Calculated properties

| Compound | Case | Theory | Remark | Result |
|---|---|---|---|---|
| amorphous Ga-Zn-O with Ga:Zn = 1:2 | O atom (bonded to 2 Ga and 1 Zn; 2.82 Å from the defect) at interstitial H (charge -1; as H on metal; nearest metals Zn at 1.7 Å, Ga at 1.7 Å, Ga at 2.7 Å, Zn at 2.8 Å and Zn at 3.1 Å) | LAK on r2SCAN geometries | such values missed their lab check; a learned potential made the glass; usually not the lowest form at this charge | C_Q(¹⁷O) 2.99 MHz |
| amorphous In-Ga-Zn oxide (In:Ga:Zn = 1:2:1) | O atom (bonded to 2 In and 2 Ga; 2.98 Å from the defect) at an O vacancy holding one H (charge -1; as H on metal; the missing O was bonded to 1 In, 1 Ga and 1 Zn; nearest metals Zn at 1.7 Å, Ga at 1.9 Å, In at 2.6 Å, Ga at 3.0 Å and Ga at 3.4 Å) | LAK on r2SCAN geometries | such values missed their lab check; a learned potential made the glass; it may ionize in a larger cell; metals trap two of the electrons, and in HSE06 such forms are almost never as stable as charge +1; the sign means little, as η is near 1 | C_Q(¹⁷O) 2.04 MHz |
| amorphous Ga-Zn-O with Ga:Zn = 2:1 | O atom (bonded to 2 Ga and 1 Zn at 1.85 to 2.02 Å), quenched structure 4, no defects | r2SCAN with semicore states | such values missed their lab check; a learned potential made the glass | C_Q(¹⁷O) 4.78 MHz |
| amorphous Ga-Zn-O with Ga:Zn = 5:1 | O atom (bonded to 2 Ga and 1 Zn; 2.66 Å from the defect) at an O vacancy holding one H (charge -1; as H on metal; the missing O was bonded to 2 Ga and 1 Zn; nearest metals Ga at 1.6 Å, Ga at 1.6 Å, Zn at 2.3 Å, Ga at 2.9 Å and Ga at 3.1 Å) | r2SCAN | such values missed their lab check; a learned potential made the glass; metals trap two of the electrons | C_Q(¹⁷O) 5.70 MHz; asymmetry parameter η of the electric field gradient tensor 0.57 |
| amorphous In-Zn-O with In:Zn = 5:1 | O atom (bonded to 3 In; 3.12 Å from the defect) at an O vacancy (charge +2; the missing O was bonded to 3 In; nearest metals In at 2.3 Å, In at 2.4 Å, In at 2.4 Å, In at 3.2 Å and In at 3.5 Å) | LAK on r2SCAN geometries | such values missed their lab check; a learned potential made the glass | C_Q(¹⁷O) 5.72 MHz |
| amorphous In-Ga-Zn oxide (In:Ga:Zn = 2:3:1) | O atom (bonded to 1 In and 3 Ga; 2.92 Å from the defect) at an O vacancy (charge 0; the missing O was bonded to 1 In, 1 Ga and 2 Zn; nearest metals Ga at 1.3 Å, Zn at 1.8 Å, Zn at 1.9 Å, In at 2.4 Å and In at 3.3 Å) | r2SCAN | such values missed their lab check; a learned potential made the glass | C_Q(¹⁷O) -2.51 MHz; asymmetry parameter η of the electric field gradient tensor 0.83 |
| amorphous In-Ga-O with In:Ga = 1:1 | O atom (bonded to 1 In and 2 Ga; 1.87 Å from the defect) at an O vacancy (charge +2; the missing O was bonded to 3 Ga; nearest metals Ga at 2.0 Å, Ga at 2.2 Å, Ga at 2.3 Å, Ga at 3.2 Å and In at 3.5 Å) | r2SCAN | such values missed their lab check; a learned potential made the glass | C_Q(¹⁷O) 5.86 MHz; asymmetry parameter η of the electric field gradient tensor 0.52 |
| Ga2O3 with an amorphous structure | O atom (bonded to 3 Ga at 1.86 to 1.94 Å) (the higher in coupling of 2 such), quenched structure 6, no defects | LAK on r2SCAN geometries | such values missed their lab check; a learned potential made the glass | C_Q(¹⁷O) 5.78 MHz |
| amorphous In-Zn-O with In:Zn = 2:1 | O atom (bonded to 2 In and 2 Zn; 3.69 Å from the defect) at an O vacancy holding one H (charge +1; as H on metal; the missing O was bonded to 3 In and 1 Zn; nearest metals In at 2.1 Å, Zn at 2.4 Å, In at 2.6 Å, In at 2.7 Å and In at 3.0 Å) | r2SCAN | such values missed their lab check; a learned potential made the glass; includes a lasting rearrangement of the glass; the sign means little, as η is near 1 | C_Q(¹⁷O) 2.93 MHz; asymmetry parameter η of the electric field gradient tensor 0.92 |
| underdense amorphous InGaZnO4 of density 5.24 g/cm³ | O atom (bonded to 2 Ga and 1 Zn; 3.86 Å from the defect) at an O vacancy (charge 0; the missing O was bonded to 2 Ga and 1 Zn; nearest metals Ga at 1.3 Å, Ga at 1.5 Å, Zn at 3.1 Å, Ga at 3.9 Å and In at 3.9 Å) | r2SCAN | such values missed their lab check; a learned potential made the glass | C_Q(¹⁷O) 5.38 MHz; asymmetry parameter η of the electric field gradient tensor 0.38 |
| amorphous In-Ga-Zn oxide (In:Ga:Zn = 2:1:2) | O atom (bonded to 1 In, 1 Ga and 2 Zn; 2.61 Å from the defect) at an O vacancy holding one H (charge -1; as H on metal; the missing O was bonded to 2 In and 2 Zn; nearest metals In at 2.0 Å, Zn at 2.0 Å, In at 2.1 Å, Zn at 2.3 Å and Ga at 3.4 Å) | LAK on r2SCAN geometries | such values missed their lab check; a learned potential made the glass; it may ionize in a larger cell; metals trap two of the electrons, and in HSE06 such forms are almost never as stable as charge +1 | C_Q(¹⁷O) -2.80 MHz |
| amorphous oxide with a metal composition of In:Ga:Zn = 3:2:1 | O atom (bonded to 3 Ga at 1.84 to 1.88 Å), quenched structure 6, no defects | LAK on r2SCAN geometries | such values missed their lab check; a learned potential made the glass | C_Q(¹⁷O) 5.90 MHz |
| amorphous In-Zn-O with In:Zn = 1:5 | O atom (bonded to 1 In and 3 Zn; 3.04 Å from the defect) at an O vacancy (charge +2; the missing O was bonded to 2 In and 2 Zn; nearest metals In at 2.4 Å, In at 2.5 Å, Zn at 2.6 Å, Zn at 2.6 Å and Zn at 3.4 Å) | r2SCAN | such values missed their lab check; a learned potential made the glass | C_Q(¹⁷O) 1.72 MHz; asymmetry parameter η of the electric field gradient tensor 0.70 |
| amorphous In-Ga oxide (In:Ga = 1:5) | O atom (bonded to 1 In and 2 Ga at 1.86 to 2.11 Å) (the lower in coupling of 2 such), defect-free, quenched sample 4 | LAK on r2SCAN geometries | such values missed their lab check; a learned potential made the glass | C_Q(¹⁷O) 3.84 MHz |
| amorphous In-Ga-Zn oxide (In:Ga:Zn = 4:1:1) | O atom (bonded to 3 In and 1 Ga; to 4 In and 1 Ga without the defect; 2.62 Å from the defect) at interstitial H (charge +1; as a hydroxyl; nearest metals Ga at 2.7 Å, In at 2.7 Å, In at 2.8 Å, In at 2.9 Å and In at 3.0 Å) | r2SCAN | such values missed their lab check; a learned potential made the glass; includes a lasting rearrangement of the glass | C_Q(¹⁷O) 2.49 MHz; asymmetry parameter η of the electric field gradient tensor 0.48 |
| amorphous In-Zn-O with In:Zn = 1:2 | O atom (bonded to 1 In and 3 Zn; 2.90 Å from the defect) at an O vacancy (charge 0; the missing O was bonded to 4 Zn; nearest metals Zn at 1.6 Å, Zn at 1.7 Å, Zn at 1.8 Å, Zn at 2.4 Å and Zn at 3.4 Å) | r2SCAN | such values missed their lab check; a learned potential made the glass | C_Q(¹⁷O) 1.99 MHz; asymmetry parameter η of the electric field gradient tensor 0.39 |
| amorphous oxide with a metal composition of In:Ga:Zn = 2:1:1 | O atom (bonded to 2 In, 1 Ga and 1 Zn; 3.92 Å from the defect) at interstitial H (charge -1; as a hydroxyl; nearest metals Ga at 2.4 Å, In at 2.5 Å, Ga at 2.7 Å, Zn at 2.7 Å and In at 2.7 Å) | HSE06 on r2SCAN geometries | such values missed their lab check; a learned potential made the glass; metals trap two of the electrons, and in HSE06 such forms are almost never as stable as charge +1; includes a lasting rearrangement of the glass | C_Q(¹⁷O) -2.11 MHz |
| amorphous In-Ga-O with In:Ga = 2:1 | O atom (bonded to 3 In and 1 Ga; 2.60 Å from the defect) at an O vacancy holding one H (charge +1; as H on metal; the missing O was bonded to 4 In; nearest metals In at 2.0 Å, In at 2.3 Å, In at 2.4 Å, In at 2.5 Å and In at 3.3 Å) | HSE06 on r2SCAN geometries | such values missed their lab check; a learned potential made the glass; includes a lasting rearrangement of the glass | C_Q(¹⁷O) -2.67 MHz |
| amorphous Ga-Zn oxide (Ga:Zn = 1:5) | O atom (bonded to 4 Zn at 1.90 to 2.10 Å), defect-free, quenched sample 4 | LAK on r2SCAN geometries | such values missed their lab check; a learned potential made the glass | C_Q(¹⁷O) 2.49 MHz |
| amorphous oxide with a metal composition of In:Ga:Zn = 1:3:6 | O atom (bonded to 2 Ga and 1 Zn; 3.23 Å from the defect) at an O vacancy (charge +2; the missing O was bonded to 2 Ga and 2 Zn; nearest metals Zn at 2.1 Å, Ga at 2.5 Å, Zn at 2.5 Å, Ga at 3.3 Å and Ga at 3.3 Å) | LAK on r2SCAN geometries | such values missed their lab check; a learned potential made the glass; includes a lasting rearrangement of the glass | C_Q(¹⁷O) 5.48 MHz |
| amorphous In-Zn-O with In:Zn = 1:1 | O atom (bonded to 2 In and 2 Zn at 1.90 to 2.21 Å), quenched structure 5, no defects | LAK on r2SCAN geometries | such values missed their lab check; a learned potential made the glass | C_Q(¹⁷O) -1.25 MHz |
| amorphous Ga-Zn oxide (Ga:Zn = 1:1) | O atom (bonded to 1 Ga and 2 Zn; 2.93 Å from the defect) at an O vacancy holding one H (charge -1; as H on metal; the missing O was bonded to 2 Ga and 1 Zn; nearest metals Zn at 1.7 Å, Ga at 1.9 Å, Zn at 2.5 Å, Zn at 3.0 Å and Ga at 3.1 Å) | LAK on r2SCAN geometries | such values missed their lab check; a learned potential made the glass; metals trap two of the electrons; includes a lasting rearrangement of the glass; the sign means little, as η is near 1 | C_Q(¹⁷O) -3.92 MHz |
| amorphous In-Ga-Zn oxide (In:Ga:Zn = 3:1:1) | O atom (bonded to 2 In and 1 Zn; 2.73 Å from the defect) at interstitial H (charge -1; as H on metal; nearest metals In at 1.8 Å, In at 1.9 Å, In at 3.1 Å, In at 3.3 Å and Ga at 3.4 Å) | LAK on r2SCAN geometries | such values missed their lab check; a learned potential made the glass; usually not the lowest form at this charge | C_Q(¹⁷O) 4.88 MHz |
| amorphous In-Ga-O with In:Ga = 1:2 | O atom (bonded to 1 In and 3 Ga; 2.80 Å from the defect) at interstitial H (charge -1; as H on metal; nearest metals Ga at 1.7 Å, In at 2.1 Å, Ga at 2.5 Å, Ga at 3.1 Å and Ga at 3.4 Å) | LAK on r2SCAN geometries | such values missed their lab check; a learned potential made the glass; usually not the lowest form at this charge | C_Q(¹⁷O) 1.28 MHz |
| amorphous oxide with a metal composition of In:Ga:Zn = 10:1:1 | O atom (bonded to 3 In and 1 Ga; 2.88 Å from the defect) at an O vacancy (charge 0; the missing O was bonded to 3 In and 1 Ga; nearest metals Ga at 1.5 Å, In at 2.2 Å, In at 2.2 Å, In at 2.8 Å and In at 3.6 Å) | r2SCAN | such values missed their lab check; a learned potential made the glass; the structure isn't a minimum in HSE06; includes a lasting rearrangement of the glass | C_Q(¹⁷O) -2.38 MHz; asymmetry parameter η of the electric field gradient tensor 0.26 |
| amorphous oxide with a metal composition of In:Ga:Zn = 2:1:3 | O atom (bonded to 3 In and 1 Zn; 3.32 Å from the defect) at an O vacancy (charge 0; the missing O was bonded to 2 In and 1 Zn; nearest metals In at 1.7 Å, In at 2.2 Å, Zn at 2.4 Å, In at 3.0 Å and In at 3.1 Å) | r2SCAN | such values missed their lab check; a learned potential made the glass | C_Q(¹⁷O) -3.08 MHz; asymmetry parameter η of the electric field gradient tensor 0.73 |